RbCuSe (No. 194)
functional: PBEsol
C$_{33}$: 53.79 GPa
C$_{44}$: 17.19 GPa
isotropic Poisson ratio (VRH): 0.249
polycrystalline longitudinal sound velocity: 3.801 km/s
isotropic aggregate V$_{S}$: 2.197 km/s
Debye temperature from elastic constants: 247.1 K

Zr2NbC2N (P-3m1)
functional: PBEsol
C$_{33}$: 483.0 GPa
C$_{44}$: 210.2 GPa
Drude plasma energy ħω_p averaged over directions: 5.132 eV
in-plane Drude plasma frequency: 5.570 eV
Drude plasma energy ħω_p along the c axis: 4.118 eV
orientationally averaged ρλ figure of merit: 13.15 10⁻¹⁶ Ω m²

Sc$_{2}$Al$_{3}$Ge (No. 166)
functional: HSE06
C$_{33}$: 182.7 GPa
C$_{44}$: 79.17 GPa
isotropic Poisson ratio (VRH): 0.195
polycrystalline longitudinal sound velocity: 7.100 km/s
isotropic aggregate V$_{S}$: 4.372 km/s
Debye temperature from elastic constants: 551.3 K

Sc$_{3}$CoAl$_{3}$Ge$_{2}$ (No. 189)
functional: PBEsol
C$_{33}$: 200.9 GPa
C$_{44}$: 107.0 GPa
isotropic Poisson ratio (VRH): 0.192
polycrystalline longitudinal sound velocity: 6.880 km/s
isotropic aggregate V$_{S}$: 4.248 km/s
Debye temperature from elastic constants: 548.1 K

Cu$_{2}$Al$_{3}$ (No. 164)
functional: PBEsol
C$_{33}$: 230.3 GPa
C$_{44}$: 49.78 GPa
isotropic Poisson ratio (VRH): 0.306
polycrystalline longitudinal sound velocity: 6.121 km/s
isotropic aggregate V$_{S}$: 3.239 km/s
Debye temperature from elastic constants: 441.8 K

KInO2 (P-3m1)
functional: PBEsol
C$_{33}$: 204.8 GPa
C$_{44}$: 24.11 GPa
isotropic Poisson ratio (VRH): 0.293
polycrystalline longitudinal sound velocity: 5.344 km/s
isotropic aggregate V$_{S}$: 2.890 km/s
Debye temperature from elastic constants: 393.8 K

ZrPd$_{6}$In (No. 123)
functional: PBEsol
C$_{33}$: 243.3 GPa
C$_{44}$: 96.70 GPa
isotropic Poisson ratio (VRH): 0.323
polycrystalline longitudinal sound velocity: 4.991 km/s
isotropic aggregate V$_{S}$: 2.552 km/s
Debye temperature from elastic constants: 340.3 K

LiLaNI (R3m)
functional: PBEsol
C$_{33}$: 64.91 GPa
C$_{44}$: 9.84 GPa
isotropic Poisson ratio (VRH): 0.345
polycrystalline longitudinal sound velocity: 3.638 km/s
isotropic aggregate V$_{S}$: 1.771 km/s
Debye temperature from elastic constants: 208.2 K

Mg$_{4}$IrRhGe$_{2}$ (No. 187)
functional: PBEsol
C$_{33}$: 137.9 GPa
C$_{44}$: 59.23 GPa
isotropic Poisson ratio (VRH): 0.263
polycrystalline longitudinal sound velocity: 5.273 km/s
isotropic aggregate V$_{S}$: 2.991 km/s
Debye temperature from elastic constants: 384.1 K

Ba$_{3}$As$_{6}$N$_{8}$O$_{6}$ (No. 147)
functional: PBEsol
C$_{33}$: 103.4 GPa
C$_{44}$: 31.86 GPa
highest Γ-point phonon frequency of the simulation cell: 928.5 cm^-1
isotropic Poisson ratio (VRH): 0.285
polycrystalline longitudinal sound velocity: 4.704 km/s
isotropic aggregate V$_{S}$: 2.578 km/s

Lu$_{2}$O$_{2}$Te (No. 164)
functional: PBEsol
C$_{33}$: 212.7 GPa
C$_{44}$: 76.34 GPa
isotropic Poisson ratio (VRH): 0.255
polycrystalline longitudinal sound velocity: 4.551 km/s
isotropic aggregate V$_{S}$: 2.610 km/s
Debye temperature from elastic constants: 333.0 K

BaRhCoP$_{2}$ (No. 119)
functional: HSE06
C$_{33}$: 136.2 GPa
C$_{44}$: 53.24 GPa
isotropic Poisson ratio (VRH): 0.233
polycrystalline longitudinal sound velocity: 5.354 km/s
isotropic aggregate V$_{S}$: 3.158 km/s
Debye temperature from elastic constants: 395.0 K